Computed values

optB88-vdW//rev-vdW-DF2 run on CH3OH adsorbed on C2H5-precovered Ru(0001) with 5.9 C2H5 per nm², A = 1.02 nm² (remark: the same calculation in rev-vdW-DF2 missed its lab check on clean surfaces) finished: binding energy to the surface (negative if bound) = -0.39 eV
G0W0@ωB97X-D3(BJ)//ωB97X-D3(BJ) run on gaseous YCl3(SMe2), name: trichloro(dimethyl sulfide)yttrium (remark: not checked against measurements) finished: electron binding energy of occupied level 7, numbered downward from the highest with degenerate levels taken together = 14.2 eV, electron binding energy of occupied level 8, numbered downward from the highest with degenerate levels taken together = 15.6 eV, electron binding energy of occupied level 9, numbered downward from the highest with degenerate levels taken together = 16.0 eV, electron binding energy of occupied level 10, numbered downward from the highest with degenerate levels taken together = 16.6 eV, electron binding energy of occupied level 11, numbered downward from the highest with degenerate levels taken together = 21.0 eV, electron binding energy of occupied level 12, numbered downward from the highest with degenerate levels taken together = 23.5 eV